r2SCAN+rVV10 predicts that P42/mnm RuO2(101) on P-3m1 Pr2O2Se(0001) has a d_min (film–substrate) of 1.98 Å and a potential step due to the interface dipole of 1.18 eV.
r2SCAN+rVV10 predicts that P63/mmc NbSe2(0001)/R-3c Ga2O3(0001) has a d_min (film–substrate) of 2.81 Å and a potential step due to the interface dipole of -0.639 eV.
r2SCAN+rVV10 gives Fm-3m ThGe(100)/Immm LiC(112) a d_min (film–substrate) of 1.93 Å and a potential step due to the interface dipole of 0.894 eV.
r2SCAN+rVV10 predicts that Aem2 Ta3S2(010) on Pnma GeSe(001) has a d_min (film–substrate) of 2.74 Å and a potential step due to the interface dipole of 0.333 eV.
r2SCAN+rVV10 predicts that Im-3m Fe(110)/P42/nmc HfO2(101), fit 3 has a d_min (film–substrate) of 2.02 Å and a potential step due to the interface dipole of 0.899 eV.
r2SCAN+rVV10 predicts that P-6m2 MoP(0001) on P3221 SiO2(10-10) has a d_min (film–substrate) of 1.96 Å.
r2SCAN+rVV10 gives Fm-3m Ag(111) on Pa-3 SrN2O6(111) a d_min (film–substrate) of 2.49 Å and a potential step due to the interface dipole of -0.447 eV.
r2SCAN+rVV10 predicts that Pm-3m PrHg(110)/R3m InGaZnO4(11-20) has a d_min (film–substrate) of 2.27 Å and a potential step due to the interface dipole of -0.663 eV.